Computed values

HISS predicts that Zn₂GaNO₂(100) surface (Cmc2₁, no. 36) (film thickness 4.8 Å) has a computed band gap of 3.8 eV.

rev-vdW-DF2 predicts that Ni_Cu (site 2 of 2) in Cu₃AsSe₄ (I4̄2m, no. 121) (on 1 of 12 sublattice sites) has a DOS near EF (about ±0.4 eV) of 0.450 states/eV per atom.

r2SCAN+rVV10 gives NbCoSi(001) surface (P4/nmm, no. 129) (film thickness 12.3 Å) a work function of 3.4 eV.

DFT-r2SCAN gives the (0001) surface of MgIn2As2 (P63/mmc) (8.6 Å film) a DOS near EF (about ±0.2 eV) of 0.710 states/eV per atom.